Simulation summary

crystal, space group, system, theory, result
Rb2Ag2ThO4, #12, -, PBEsol, conduction-band effective mass 0.59 m0
NbVFe, #74, -2.4% (010) biaxial strain, r2SCAN, lowest zone-center optical phonon frequency (negative if imaginary) 115.0 cm⁻¹